Calculated properties

Al2CS (I-42d), C on S's site
functional: r2SCAN with HSE06 band edges
remark: further charges may be stable
(−1/−2) CTL above the VBM: 1.61 eV
(−1/−2) CTL below the CBM: 0.92 eV

rhombohedral Ta4Ag2O11 (R-3c), native Ag interstitial
functional: r2SCAN with HSE06 band edges
(+1/−1) CTL above the VBM: 3.76 eV
(+1/−1) CTL below the CBM: 0.37 eV